Computed values

Q: What does HSE06 on r2SCAN geometries give for an O atom (bonded to 1 In, 1 Ga and 1 Zn at 1.83 to 2.09 Å) in InGaZnO4 (amorphous, low density, 5.53 g/cm³) (quenched sample no. 1, free of defects) (remark: such values missed their lab check; a learned potential made the glass)?
A: The ¹⁷O quadrupole coupling constant (C_Q) is 4.42 MHz.